Task: estimate the DFT-PBEsol result for Nb₆C₅N (P-31m) (-1.5% biaxial strain parallel to (0001), zero out-of-plane strain).
Answer: density of states N(E) averaged over approximately EF ± 0.4 eV 0.424 states/eV per atom, energy difference ΔE with respect to the unstrained lattice 12.44 meV per atom and average in-plane stress (tensile positive) -12.02 GPa

Task: estimate the r2SCAN+D3(BJ) result for NbSn₂PtS₈ (P2/m).
Answer: cell parameter a 5.742 Å, b lattice parameter 7.156 Å, lattice parameter c 6.313 Å, D_calc 5.005 g/cc, nearest-neighbor distance averaged over all atoms 2.452 Å and β (conventional cell) 90.25 degrees

Task: estimate the r2SCAN+SOC result for MgZr4N5 (Immm) (-1.5% biaxial strain in the (001) plane).
Answer: average volume per atom 11.5 Å^3/atom

Task: estimate the DFT-r2SCAN result for HfZrVN₂ (Cm).
Answer: average nearest-neighbor distance at the 3-coordinate V site 2.002 Å